Calculated properties

InGaZnO4 in the amorphous phase, O atom (neighbours Zn at 1.92 Å (which has 4 O), In at 2.09 Å (5 O), In at 2.13 Å (5 O); 2.6 Å from the defect) at an O vacancy (charge +1; the missing O was bonded to 2 In, 1 Ga and 1 Zn; nearest metals In at 1.8 Å, In at 2.1 Å, Ga at 2.1 Å, Zn at 2.7 Å and In at 3.1 Å) by r2SCAN meta-GGA (remark: not checked against measurements; a learned potential made the glass) -> ¹⁷O isotropic hyperfine coupling constant -81.0 MHz, principal ¹⁷O hyperfine coupling constant of smallest magnitude -71.0 MHz, ¹⁷O hyperfine coupling Ayy (intermediate-magnitude principal value) -72.0 MHz, principal ¹⁷O HFCC (largest in magnitude) -100 MHz
hafnium silicide Hf2Si (space group I4/mcm), off-center substitutional O at the Si site by r2SCAN meta-GGA -> relaxation volume in a 192-site supercell -0.1 Å³, shortest defect–Hf distance 2.07 Å, displacement of the O defect atom from its site center 1.10 Å
clean W(110) single-crystal surface, ordered monolayer of the phosphonic acid C10H6F17O3P (R-PO(OH)2 → RPO3* + H2, R = 1H,1H,2H,2H-perfluorodecyl), 2.83 molecules per nm², 1 per cell by rev-vdW-DF2 (remark: this kind of calculation missed its lab check) -> ML thickness (top atom of uncoated substrate to top atom of film, leaving out H) 13.1 Å
the gas-phase reaction MoCl2(OiPr)3 → MoCl2(OiPr)2 + OiPr by r²SCAN-D4//PBE0-D3(BJ) (remark: not checked against measurements) -> BDE at 298 K 282.0 kJ mol⁻¹
bixbyite In2O3 (space group Ia-3), Cr on In's site, on the In site with 6 O neighbours at a mean 2.19 Å, net spin 2 μB at charge +1 and 3 μB at charge 0, in a metastable form at charge 0 by DD-r²SCAN + one-dimensional multiphonon theory with HSE06 coupling (remark: other routes probably dominate; such values missed their lab check badly, and real capture can be far faster) -> electron-capture cross section of the +1 charge state at 300 K, direct multiphonon process 5.5e-18 cm²
oxygen interstitial close to the amorphous Al2O3/amorphous InGa3Zn2O8 interface, 6.4 Å into the amorphous InGa3Zn2O8 from interface 2, bonded to 1 O at charge +2, bonded to 1 Ga + 2 In + 1 Zn at charge -2 by HSE06 hybrid DFT (remark: one site in one model; the defect moves or rebonds away from this site; this method missed its lab check) -> A_iso(17O) of the atom with the highest spin population, q = -1 -51.6 MHz
MgSiO3 glass, reaction Si-O + H2O → Si-OH + H-O of one molecule with one Si-O bond, at one 1.62 Å bond picked as typical, with the attacked Si bonded to 4 O, and the leaving O to 1 Si and 2 Mg at angles of 98° and 130° to the bond by rev-vdW-DF2 on r²SCAN+rVV10 geometries (remark: barely checked against measurements; a learned potential made the glass; other bonds change too; probably about 0.2 eV too low, to judge by coupled cluster on molecules; the search is unsure in glasses with a metal; includes the molecule's move from another atom, where it may react more easily; the attacked bond doesn't fully break) -> activation barrier ΔE‡ referenced to the molecule's most stable precursor state at the bond 2.89 eV
ZrO2:(Al,F) in the polar Pca2₁ phase, 12.5% cation-site Al and 6.25% anion-site F, stress-free, one quasi-random Zr28Al4O60F4 cell, uniform polarization reversal through the tetragonal structure by r²SCAN+rVV10 (remark: this method missed its lab check; the polar phase is strongly distorted; a more distorted form of the stress-free polar phase is lower; real films switch at far lower fields) -> homogeneous-switching coercive field from the path's steepest slope, forward 26.7 MV/cm, intrinsic coercive field for backward switching, from the steepest slope of the energy path 7.7 MV/cm